First-principles data

ZnSnSb2 (I-42d), Nb on Sn's site | DD-RSH-CAM | acceptor ionization energy (0/-1) 0.19 eV | (0/-1) level's depth below the conduction band minimum 0.46 eV
BiB3O6 (Pca21), interstitial B | DFT-HSE06 (remark: further charges may be stable) | (+3/+1) level relative to the valence band maximum 3.04 eV | (+3/+1) level's depth below the conduction band minimum 2.33 eV | (+1/0) level relative to the valence band maximum 4.70 eV | donor ionization energy (+1/0) 0.68 eV | acceptor ionization energy (0/-1) 5.35 eV | (0/-1) level's depth below the conduction band minimum 0.02 eV
ScVO2(SeO3)2 (P2_1/c), Sc interstitial | r2SCAN with HSE06 band edges (remark: further charges may be stable) | (+3/+2) level relative to the valence band maximum 1.95 eV | (+3/+2) level's depth below the conduction band minimum 2.01 eV | (+2/+1) level relative to the valence band maximum 2.17 eV | (+2/+1) level's depth below the conduction band minimum 1.79 eV
Na2PtSe2 (Cmc2_1), interstitial H atom | DFT-HSE06 | (+1/-1) level relative to the valence band maximum 0.98 eV | (+1/-1) level's depth below the conduction band minimum 0.85 eV
Sr2YTaO6 (P21/c), Y vacancy | r2SCAN with HSE06 band edges | (+3/+2) level relative to the valence band maximum 0.83 eV | (+2/+1) level relative to the valence band maximum 1.23 eV | (+1/0) level relative to the valence band maximum 1.38 eV | donor ionization energy (+1/0) 4.10 eV
RhPSe (P213), P vacancy | DFT-HSE06 | (+1/0) level relative to the valence band maximum 0.78 eV | donor ionization energy (+1/0) 1.07 eV
RbNbO3 (P4mm), F substitutional on O, site 2c at 0.5 0 0.6 | r2SCAN with HSE06 band edges (remark: further charges may be stable) | (+1/0) level relative to the valence band maximum 3.05 eV | donor ionization energy (+1/0) 0.01 eV
Y2ScN3 (P-3m1), N monovacancy, site 2d at 1/3 2/3 0.85 | DFT-HSE06 | (+3/+2) level relative to the valence band maximum 0.24 eV | (+3/+2) level's depth below the conduction band minimum 0.76 eV
K2AgSb3O9 (Pn-3), Cr on Sb's site | DFT-HSE06 | (+1/0) level relative to the valence band maximum 0.22 eV | donor ionization energy (+1/0) 2.70 eV
RuAsP (Pmn2_1), P monovacancy | DFT-HSE06 | (-1/-2) level relative to the valence band maximum 0.86 eV | (-1/-2) level's depth below the conduction band minimum 0.14 eV
CuNbO3 (C2/m), Ti on Nb's site, site 4h at 0 0.2 0.5 | r2SCAN with HSE06 band edges (remark: further charges may be stable) | acceptor ionization energy (0/-1) 0.49 eV
RhSnS (P2_1/c), S monovacancy | DFT-HSE06 (remark: further charges may be stable) | (0/-2) level relative to the valence band maximum 0.36 eV | (0/-2) level's depth below the conduction band minimum 0.19 eV
HfSnSi2O7 (C2), vanadium substitutional on Hf | r2SCAN with HSE06 band edges | (+1/0) level relative to the valence band maximum 0.76 eV | donor ionization energy (+1/0) 3.40 eV | acceptor ionization energy (0/-1) 1.22 eV | (0/-1) level's depth below the conduction band minimum 2.95 eV | (-1/-2) level relative to the valence band maximum 2.45 eV | (-1/-2) level's depth below the conduction band minimum 1.72 eV
brannerite-type ZnV2O6, Si substitutional on vanadium | r2SCAN with HSE06 band edges | acceptor ionization energy (0/-1) 1.29 eV | (0/-1) level's depth below the conduction band minimum 2.52 eV
half-Heusler ScAuSn (F-43m), Au interstitial | DFT-HSE06 | acceptor ionization energy (0/-1) 0.06 eV | (0/-1) level's depth below the conduction band minimum 0.24 eV
scheelite ScVO4, Fe substitutional on Sc | r2SCAN with HSE06 band edges | (+3/0) level relative to the valence band maximum 0.72 eV | (+3/0) level's depth below the conduction band minimum 3.26 eV